{"formula": "non-crystalline Pd78Cu6Si16", "case": "without spin, neighbours within 0.45 Å of the summed covalent radii", "xc": "r2SCAN meta-GGA", "remark": "a learned potential made the glass", "mean Si-Cu coordination number (Cu around central Si)": 0.19, "mean Si-Pd coordination number (Pd around central Si)": 8.15}